Co2Pt3Ni3 (Pmmm) by DFT (PBEsol) -> formation enthalpy -0.06 eV per atom
monoclinic Cd3 S2 Se1 Te1 Zn1 (Pm, No. 6), 1/1 SL by hybrid DFT (HSE06) -> theoretical electronic band gap 0.96 eV
trigonal Cu3 Ir1 Ni2 (P3m1, No. 156) by DFT (PBE) -> formation enthalpy 0.08 eV per atom
WS2, sheet, two layers, turned 180°, S over W by PBE+D3(BJ) -> theoretical electronic band gap 1.35 eV
orthorhombic As1 I2 S2 Sb1 (Pmc21, No. 26), 2/2 SL by r²SCAN+D3(BJ) -> electron band mass 0.32 mₑ
tetragonal BaO2 by GW (G0W0@PBE) -> theoretical electronic band gap 3.92 eV
Se1 Te1 W1, isolated sheet, two monolayers stacked with a 180° twist, selenium over hollow sites by optB86b-vdW (remark: doubtful) -> valence band maximum below the vacuum level 4.25 eV
Zr2CN (P-6m2), 2 + 2 superlattice by DFT (PBEsol) -> theoretical density 7.036 g/cm^3, avg. NN distance r_NN 2.284 Å, a-axis lattice constant 3.216 Å, length of lattice vector c 10.99 Å, average distance between N and its 6 nearest neighbours 2.320 Å, average distance between C and its 6 nearest neighbours 2.300 Å
orthorhombic As1 Ge1 P1 Zn1 (I212121, No. 24), 1/1 SL by DFT (r2SCAN) -> theoretical density 4.784 g/cm^3, avg. NN distance r_NN 2.375 Å, a-axis lattice constant 5.535 Å, unit-cell edge length b 5.574 Å, length of lattice vector c 10.97 Å, average distance between P and its 4 nearest neighbours 2.362 Å
orthorhombic C8 Hf1 Ti1 Y2 (Pmmm, No. 47), 1/1 SL by MS2 -> DOS within ~0.4 eV of E_F 0.217 states/eV per atom
ordered InSe0.5S0.5, isolated sheet, bilayer, parallel stacking, S over Se by PBE+D3(BJ) -> a-axis lattice constant 3.939 Å, avg. NN distance r_NN 2.595 Å, height difference Δz between the highest and lowest atoms 14.23 Å, spacing d between monolayer centers in the bilayer 8.940 Å
trigonal C2 Cr2 Hf1 N2 Zr1 (P3m1, No. 156), 1/1 SL by PW91 (remark: not the ground state; doubtful: it includes the strain energy of another functional's geometry) -> formation enthalpy -0.41 eV per atom
trigonal Mo1 Se3 Te1 W1 (P3m1, No. 156), 1/1 SL by PBE+D3(BJ) -> theoretical density 8.557 g/cm^3, avg. NN distance r_NN 2.566 Å, a-axis lattice constant 3.331 Å, length of lattice vector c 13.01 Å, average distance between W and its 6 nearest neighbours 2.546 Å, average distance between Mo and its 6 nearest neighbours 2.615 Å
monoclinic Al4 As1 P2 Sb1 (Cm, No. 8) by HSE06@PBE -> theoretical electronic band gap 1.36 eV
HfMoCN (P3m1), 3 + 3 superlattice by DFT-LDA (remark: doubtful: it includes the strain energy of another functional's geometry) -> formation enthalpy -0.66 eV per atom
FePdNiPt (P4/mmm), 1 + 1 superlattice by EAM (force field) -> Voigt–Reuss–Hill shear modulus 56.24 GPa, VRH-averaged elastic modulus E 152.8 GPa, elastic modulus C11 237.3 GPa, elastic modulus C12 167.1 GPa, elastic modulus C13 158.3 GPa, elastic modulus C33 193.4 GPa